formula; system; theory; smallest interatomic distance between non-bonded adsorbate S and surface S atoms [angstrom]; largest Δr(S–Cl) upon adsorption [angstrom]; largest Δr(S–O) upon adsorption [angstrom]
SOCl2 adsorption complex on an isolated two-dimensional MoS2 single layer; coverage 0.72 × 10¹⁴ cm⁻², molecular state; r²SCAN+rVV10; 3.35; 0.009; 0.000